DFT results

| Formula | Symmetry | System | Theory | Remark | Result |
|---|---|---|---|---|---|
| the reaction C6H6* → CHCHCHCHCHCH* on W(110) | - | - | optB88-vdW//rev-vdW-DF2 | the same calculation in rev-vdW-DF2 missed its lab check | activation energy (E_a) relative to the adsorbed reactant state 1.00 eV; E_TS relative to the gas-phase reactant -1.29 eV |
| pristine (111) facet of Cu | - | ordered monolayer of the carboxylic acid C7H6O2 (R-COOH → RCOO* + ½ H2, R = phenyl) | r2SCAN+rVV10 on rev-vdW-DF2 geometries | this kind of calculation missed its lab check | surface coverage that minimizes the energy per molecule (out of 3.64, 4.55 and 5.21) 4.55 molecules/nm² |
| gas-phase dissociation (CH2SiH2)3 → C3H11Si3 (SMILES [CH]1[SiH2]C[SiH2]C[SiH2]1) + H | - | parent molecule: 1,3,5-trisilacyclohexane | CCSD(T)//ωB97X-D3(BJ) | not checked against measurements | 0 K bond dissociation energy 4.20 eV |
| pristine GaAs(110) after adsorption of 4.4 HF/nm² | - | removal of one surface atom as GaF3(g), 1.35 nm² cell | rev-vdW-DF2//r2SCAN+rVV10 | not checked against measurements; an upper bound | ΔE_removal at the most favorable site found, with any ligands drawn from the surface 3.06 eV |
| β-Si3N4(0001) with 6.0 OH and 6.0 NH per nm² | - | HfCl4 adsorbed on a full inhibitor layer of (dimethylamino)trimethylsilane (bound by SiMe3(NMe2) + H* → SiC3H9* + C2H7N; 2.0 per nm²), less one molecule per cell,, 1.50 nm² cell, gas at 10 Pa | transition-state theory on HSE06-D3(BJ)//r2SCAN+rVV10 | not checked against measurements; the slab has a lower form; with estimated vibrations | log10 θ_eq of the intact molecule at 250 °C, neglecting reactions 0.0 |
| non-crystalline In–Ga–Zn oxide with [In]:[Ga]:[Zn] = 2:1:3 | - | In atom (with a share of the trapped electrons; neighbours O at 2.19, 2.31, 2.38 and 2.46 Å; nearest metal Zn at 3.14 Å; 3.68 Å from the defect) at interstitial H (charge -1; as a hydroxyl; nearest metals In at 2.5 Å, Zn at 2.7 Å, In at 2.8 Å, In at 2.8 Å and In at 3.1 Å) | DFT (r2SCAN) | not checked against measurements; a learned potential made the glass; it may ionize in a larger cell; metals trap two of the electrons, and in HSE06 such forms are almost never as stable as charge +1; includes a lasting rearrangement of the glass; without the cell's charged background, about 0.2 eV higher per unit of positive charge; with the core hole its sign may differ | initial-state contribution to the In 1s binding energy shift from the average over In atoms in the defect-free film 0.15 eV; ΔE_B(In 1s, initial state) with respect to the same site in the defect-free cell -0.02 eV |
| coherent epitaxial Fe film on Ta(110) | - | - | r2SCAN+rVV10 | - | film strain from lattice mismatch, own BCC (110) reference (+ = tensile, − = compressive) 15.4 % |
| wurtzite Al0.67Sc0.33N with Ti on 2.08% of the cation sites and C on 2.08% of the anion sites | - | stress-free, one quasi-random Al31Sc16TiCN47 cell | hybrid DFT (HSE06) | this method missed its lab check | calculated band gap E_g (counting any defect levels) 3.94 eV |
| gas-phase reaction AlH2(iBu) → AlH + isobutane | - | - | r2SCAN-D4//PBE0-D3(BJ) | not checked against measurements | enthalpy change of the reaction at 298 K 124.0 kJ mol⁻¹ |
| pair of neutral Na and Br atoms in vacuum | - | lowest electronic state found, head-on collision, by centre-of-mass energy | scalar-relativistic Hartree-Fock | not checked against measurements | distance of closest approach at 1 eV 1.825 Å; distance of closest approach at 3 eV 1.724 Å; distance of closest approach at 10 eV 1.511 Å; distance of closest approach at 30 eV 1.219 Å; distance of closest approach at 100 eV 0.906 Å; distance of closest approach at 300 eV 0.684 Å |
| reaction Ti(CH3)(Cp)* → Ti(Cp)* + CH3* on Al-terminated Al3Ti(110) | - | - | r2SCAN+rVV10//rev-vdW-DF2 | the same calculation in rev-vdW-DF2 missed its lab check | activation energy (E_a) relative to the adsorbed reactant state 0.32 eV |
| low-density a-InGaZnO4 model with ρ = 5.24 g·cm⁻³ | - | O atom (bonded to 3 Ga; to 3 Ga and 1 Zn without the defect; 1.67 Å from the defect) at interstitial H (charge -1; as a hydroxyl; nearest metals In at 2.6 Å, In at 2.6 Å, Ga at 2.7 Å, Ga at 2.8 Å and In at 2.8 Å) | DFT (r2SCAN) | such values missed their lab check; a learned potential made the glass; metals trap two of the electrons, and in HSE06 such forms are almost never as stable as charge +1 | nuclear quadrupole coupling constant C_Q of ¹⁷O -3.07 MHz; asymmetry parameter of the nuclear quadrupole interaction 0.86 |
| WSi2 | I4/mmm | randomly placed interstitial H atoms, 12.2 per 100 lattice sites, atoms at rest, averaged over directions | r2SCAN + Kubo-Greenwood on PBEsol geometries | not checked against measurements; the host has few or slow carriers, so it may be off severalfold | residual (zero-temperature) resistivity 15.2 μΩ-cm; residual electrical resistivity normalized by defect concentration 1.2 μΩ cm per % of sites |
| α-cristobalite SiO2(101) with 4.9 F per nm² | - | etch step (*O)2SiF2 + HF(g) + HF(g) → (*O)SiF3 + *OH + HF(g) (HF breaking the Si-O back bond, with a second HF as the proton's relay; once the site has reacted with 1 HF), 1.63 nm² cell | transition-state theory on HSE06-D3(BJ)//r2SCAN+rVV10 with a ωB97M-V cluster correction | r2SCAN+rVV10 missed its lab check on barriers | log10 k (k in s⁻¹, reaction from the adsorbed state, 25 °C) -4.4; log10 k (k in s⁻¹, reaction from the adsorbed state, 250 °C) 1.7; log10 k (k in s⁻¹, reaction from the adsorbed state, 600 °C) 4.9 |
| CC(O)CC(CF2)O adsorbed on Al-terminated θ-CuAl2(001) | - | - | RPBE//rev-vdW-DF2 | the same calculation in rev-vdW-DF2 missed its lab check; the surface itself rearranges | ΔE_form (ref. CH4(g), H2O(g), HF(g), H2(g)) 9.93 eV |
| a 5-layer stack of WS2 in AbA BcB CaC AcA BaB stacking | - | sites lettered from the bottom, anions in capitals | r2SCAN+rVV10 | not checked against measurements | valence band edge E_v at the zone centre relative to the vacuum above the top surface -5.290 eV; share of the VBM partial charge density in layer 1 from the bottom 3 %; share of the VBM partial charge density in layer 2 from the bottom 20 %; share of the VBM partial charge density in layer 3 from the bottom 40 %; share of the VBM partial charge density in layer 4 from the bottom 31 %; share of the VBM partial charge density in layer 5 from the bottom 6 % |